Simulation summary

crystal; symmetry; case; functional; remark; result
RuCoAl; Cmcm; +1.6% biaxial strain in the (001) plane; LDA; -; total magnetic moment per atom 0.64 Bohr magnetons per atom
Ga2SeS4; C2/m; -; LDA; doubtful: the cell and its end members may not have kept one structure; energy relative to the composition-weighted average of Ga2Se5 and Ga2S5 in their C2/m forms -57.57 meV per atom
Zn4S3Te; R3m; -3% uniaxial strain along [0001]; LDA; -; computed direct gap Eg,dir 0.351 eV
VCr3; Fm-3m; -; PET-OMAD-S (machine-learned potential); -; "longitudinal wave velocity of the polycrystalline aggregate 6.581 km s⁻¹; transverse acoustic velocity vT in polycrystalline form 3.088 km s⁻¹; Debye characteristic temperature from elastic data 458.8 K"
Mo3Cu2Al3; P3m1; on the lattice of Ta3Cu2Al3; r2SCAN; -; "average nearest-neighbor distance 2.584 Å; mean radius of the first coordination shell around the molybdenum site 2.871 Å"
Sc3As2S; Immm; P = 15 GPa; HSE06; -; cell volume per atom 17.2 Å3/atom
CaLaPdZn2; Imm2; biaxially strained by -1.2% in the (100) plane; r2SCAN+SOC; -; "DOS within ~0.2 eV of EF 0.639 states/eV per atom; E(ε) − E(0) 2.257 meV per atom; half-trace of the in-plane stress tensor (compression negative) -1.373 GPa"
Sr2Ca4TeSe5; C2; -; AM05; doubtful: it includes the strain energy of another functional's geometry; energy relative to the composition-weighted average of SrCa2Te3 and SrCa2Se3 in their Immm forms 12.07 meV per atom
FeSi2; Fm-3m; -; PBEsol; -; lowest ω_opt(Γ) (< 0 if imaginary) 310.8 cm⁻¹
GeAsSe; Pnna; -; rVV10; -; computed Eg 1.05 eV
Pb3SnO6; R-3; -; MACE-MPA-0 (machine-learned potential); -; E_form -1.30 eV/atom
InAl2NAs2; P3m1; biaxially strained by +1.5% in the (0001) plane; vdW-DF3-opt2; -; "E(ε) − E(0) 4.468 meV per atom; half-trace of the in-plane stress tensor (compression negative) 2.368 GPa"
ZrTa3Ge4Te4; I4mm; -; HSE12s; -; DOS within ~0.4 eV of EF 0.340 states/eV per atom
BaCrF6; R-3; -; PBEsol; -; lowest ω_opt(Γ) (< 0 if imaginary) 47.60 cm⁻¹
BaIn2Te3Se; C2; -; PBEsol; -; computed Eg 1.05 eV
Sc3In2GaN6; P3m1; under +1.12% shear between [1-100] and [0001]; PET-OMat-S (machine-learned potential); -; "E(ε) − E(0) 0.315 meV per atom; tangential stress 0.597 GPa"
δ-Al3Ni2; -; -1% strain applied along the [11-20] axis; optB88-vdW; -; DOS within ~0.2 eV of EF 0.258 states/eV per atom
LaInS2; Pmma; -; r2SCAN; -; DOS within ~0.2 eV of EF 0.326 states/eV per atom
CaIn2O4; P21/m; -; PBEsol+D3(BJ); -; E_form -2.17 eV/atom
AgCaYF6; P3; -; mBEEF; -; cell volume per atom 13.2 Å3/atom
B5NAs4; Imm2; -; r2SCAN; -; harmonic average of the effective mass of holes over crystal directions 0.229 m0
ordered Rb0.5K0.5CaAs; P4mm; -; r2SCAN; -; computed direct gap Eg,dir 2.004 eV
NiPtBi2; P-3m1; -; SevenNet-0 (machine-learned potential); -; "shear modulus (VRH average) 22.70 GPa; aggregate Young's modulus Y (VRH) 63.60 GPa; elastic constant C11 136.1 GPa; elastic constant C12 98.58 GPa; elastic constant C13 85.85 GPa; elastic constant C33 148.8 GPa"
VW; Cmme; -; PET-OMAD-S (machine-learned potential); -; cell volume per atom 14.4 Å3/atom
Ag2CdSnSTe3; Cm; -; r2SCAN; -; cell volume per atom 31.3 Å3/atom
CsLiPbF6; P312; -; PBEsol; -; E_form -2.43 eV/atom
ordered Cs1.5Rb0.5AuSb; Pm; -; PBEsol; -; "transverse acoustic velocity vT in polycrystalline form 0.952 km s⁻¹; Debye characteristic temperature from elastic data 93.52 K"
WNi6In; P4/mmm; -; r2SCAN; -; E_form -0.06 eV/atom
ordered Mg0.4Hg0.2Zn0.4Se; I-4m2; P = 1.5 GPa; PBEsol; -; cell volume per atom 24.4 Å3/atom
PbGe3; P-4m2; -; WC; -; E_form 0.18 eV/atom
YSi2; P6/mmm; -0.8% strain applied along the [0001] axis; LDA; -; "DOS within ~0.2 eV of EF 0.570 states/eV per atom; mean magnitude of the group velocity on the Fermi surface 7.045 10⁵ m/s; E(ε) − E(0) 0.372 meV per atom; tension-positive uniaxial stress -1.130 GPa"
TiZnAl; P-6m2; -; SevenNet-l3i5 (machine-learned potential); without LO-TO splitting; highest-frequency Γ mode without LO–TO splitting 345 cm⁻¹